Calculations on Bi3ScO6 (R-3, #148) with DFT-HSE06 yield a computed direct gap E_g^dir of 3.58 eV.

With DFT-HSE06, we obtain for Ag2HgCl5 (C2/c, #15) a computed E_gap of 0.88 eV.